DFT results

crystal  case  functional  remark  result
reaction MoCp2Cl* → MoCpCl* + (Cp)* on Mo(110)  -  optB88-vdW//rev-vdW-DF2  this method puts whole depositions too far uphill  reaction energy (each species adsorbed separately) -0.48 eV
Cl-terminated Si(100)-(2×1), one Cl per dimer atom  etch step (*Ge)(*Si)(*SiCl)SiCl → the surface without it + SiCl2(g) (SiCl2 leaving, with its neighbour's Cl; Ge in place of one of the site's Si neighbours), 1.18 nm² slab cell  rev-vdW-DF2//r2SCAN+rVV10  r2SCAN+rVV10 missed its lab check on desorption; for the first to leave a perfect terrace  reaction energy (to the separated products) 4.63 eV; desorption energy of the gaseous product 0.54 eV
CH₂OH* → HCHO* + H* on Ru(0001)  -  RPBE//rev-vdW-DF2  not checked against measurements  reaction energy (each species adsorbed separately) -0.40 eV
fluorinated w-ZnO(101̄0) (11.9 F/nm²)  ligand transfer F* + Sn(acac)2 → acac* + SnF(acac), which hands acac to a top Zn atom (originally bonded to 4 F and 1 O), 1.34 nm² slab cell  RPBE//r2SCAN+rVV10  not checked against measurements; the product has a lower form; the surface is metastable, as it has a lower form  reaction energy (from the separated reactants to the separated products) 0.68 eV; desorption energy of the gaseous product -0.26 eV
low-density a-SiO₂  reaction Si-O + H2O → Si-OH + H-O of one molecule with one Si-O bond, a single typical 1.63 Å bond between the attacked Si (bound to 4 O) and the leaving O (bound to 2 Si, bond angle 136°)  PBE0-D3(BJ) on r2SCAN+rVV10 geometries  the same calculation in r2SCAN+rVV10 missed its lab check on reaction energies; the glass is a bond-switching model  reaction energy (from the free gas and the empty glass, negative if favourable) 0.39 eV
reaction Zn(Me-amd)* → Zn* + Me-amd* on Rh(111)  Me-amd: N,N'-dimethylacetamidinate  rev-vdW-DF2  this method puts whole depositions too far uphill  reaction energy (each species adsorbed separately) -0.26 eV
hydroxylated ZrO₂(1̄11) in the monoclinic phase, with 4.5 bridging OH/nm²  reaction O-H* + MoCl5 → O-MoCl4* + HCl at a full inhibitor layer of butylphosphonic acid (bound by BuPO3H2 + OH* → PC4H10O3* + H2O; 4.5 per nm²), less one molecule per cell,, in-plane cell area 1.33 nm²  optB88-vdW//r2SCAN+rVV10  not checked against measurements; a surface atom is drawn up, over an unknown barrier; other bonds change too; the reference layer relaxed to a lower form  reaction energy (from the separated reactants to the adsorbed products) -1.53 eV
dissociation of adsorbed SiH₂N(CH₃)₂ into SiHN(CH₃)₂* and H* on Si-terminated CoSi₂(111)  -  optB88-vdW//rev-vdW-DF2  not checked against measurements  reaction energy (each species adsorbed separately) 0.11 eV
cyclo[C(CH₂CH₃)(SiCl)CHCHCHCH]* → cyclo[C(CH₂CH₃)(Si)CHCHCHCH]* + Cl* on Ni/Si-terminated NiSi(111)  -  r2SCAN+rVV10//rev-vdW-DF2  not checked against measurements; the surface itself rearranges  reaction energy (each species adsorbed separately) -0.63 eV
bare (100) face of TiN  reaction Ru(tmm)(CO)3 → Ru(tmm)(CO)2* + CO* (Ru(tmm)(CO)3 = tricarbonyl(trimethylenemethane)ruthenium) at a full inhibitor layer of thiophene (bound by thiophene → C4H3S* + ½ H2; 3.9 per nm²), less one molecule per cell,, in-plane cell area 1.78 nm²  optB88-vdW//r2SCAN+rVV10  not checked against measurements  reaction energy (from the separated reactants to the adsorbed products) -0.19 eV
a-HfO₂ with a surface OH coverage of 6.7 per nm²  reaction O-H* + Ru(tmm)(CO)3 → O-Ru(CO)3(tmm·H)* (Ru(tmm)(CO)3 = tricarbonyl(trimethylenemethane)ruthenium) at a full inhibitor layer of acetylacetone (enol) (bound by Hacac + OH* → C5H7O2* + H2O; 3.3 per nm²), less one molecule per cell,, in-plane cell area 1.19 nm²  HSE06-D3(BJ)//r2SCAN+rVV10  not checked against measurements; one patch of a glass that a learned potential made  reaction energy (from the separated reactants to the adsorbed products) 1.01 eV
the reaction CH3CH2CH2CH2* → CH3CH2CH2CH* + H* on Al/Ni-terminated NiAl(110)  -  optB88-vdW//rev-vdW-DF2  not checked against measurements  reaction energy (each species adsorbed separately) 0.39 eV
reaction Ni(EtCp)* + H* → Ni* + EtCpH* on Si-terminated NiSi2(111)  EtCpH: 1-ethylcyclopentadiene  optB88-vdW//rev-vdW-DF2  this method puts whole depositions too far uphill  reaction energy (each species adsorbed separately) 0.11 eV